DFT results

Nb2N [P-31m], lithium dopant on a niobium site, rich limits set by the pure elements or spontaneous vacancies, ignoring other compounds by optB86b-vdW on r2SCAN geometries (remark: not checked against measurements) → heat of solution of bulk lithium at the Nb-rich limit 1.26 eV, heat of solution of bulk lithium at the N-rich limit -0.32 eV
an extra Tl atom in fluorosilicate glass (SiOF) with 7% F, charge +3, Fermi level at mid-gap, mean over cells' lowest sites by DD-PBE0 on r2SCAN geometries (remark: not checked against measurements; the glass is a bond-switching model) → solution energy relative to a free Tl atom 6.42 eV